Compound & Symmetry & Case & Theory & Bond length N-N (at the defect) [Å] \\
\hline
wurtzite AlN & P63mc & Zr on Al's site next to interstitial N, charge 0, Cs symmetry & RPBE at r²SCAN's lattice & 1.489 \\